According to r²SCAN+rVV10, Bi3In2Sn (space group P21/m) has a plasma frequency of 5.79 eV, a rms Fermi velocity of 8.98 ×10⁵ m/s, a resistivity times mean free path of 14.0 ×10⁻¹⁶ Ω m², a lowest plasma frequency of 5.12 eV, a highest plasma frequency of 6.26 eV and a resistivity times mean free path along best axis of 12.2 ×10⁻¹⁶ Ω m².

According to r²SCAN+U shifted to the HSE06 gap, Ca2MoO4 (space group Pbca) has a calculated onset above band gap of 0.22 eV, an onset of direct absorption at 10 per μm of 3.01 eV, a direct absorption at 589 nm of 2.5 per μm and an efficiency of an ideal solar cell 0.5 μm thick by direct absorption of 13.3 %.